Simulation summary

Calculations on La2Ge2Bi (Cmmm) with r2SCAN+rVV10 yield a volume of 27 Å³/atom. Calculations on Cu3In2Cr4Se12 (C2/m) with r²SCAN yield a volume of 21 Å³/atom. With r²SCAN, we obtain for Ag2Zn9In (R-3m) a volume of 16 Å³/atom. With r²SCAN, we obtain for YRhPtAu (Pmmm) a volume of 17 Å³/atom.